a-HfO2/a-In2O3 stack, added N atom (bonded to 2 O at 1.28 to 1.38 Å and 1 Hf at 2.33 Å; 0.3 Å into the amorphous In2O3 from the interface) at an O vacancy with added N (charge +4; spin moment 1 μB; 0.3 Å into the amorphous In2O3 from the interface) in a stack by DFT-HSE06 (remark: one small model of the interface; includes a wider rearrangement of the stack; atoms move off their sites) -> intrinsic-atomic-orbital (IAO) charge of N (ground state) 0.08 e